## InGa2AlO6 (space group R3, rhombohedral)
PBEsol results
cell length a: 5.078 angstrom
cell length c: 13.64 angstrom
ρ_calc: 6.169 g cm⁻³
mean nearest-neighbor separation: 1.937 angstrom
minimum distance from O to its nearest neighbors: 1.915 angstrom
maximum first-shell bond length around oxygen: 2.263 angstrom